DFT results

Within HSE06, GeSe (R-3m) (carriers: holes) is found to have a smallest HSE06-calculated vertical energy distance from the hole band to the next band near the VB edge of 2.65 eV.
Tl2LaBr5 (Pnma, No. 62) (carriers: holes) was studied in HSE06, where its smallest HSE06-calculated vertical energy distance from the hole band to the next band near the VB edge equals 0.34 eV.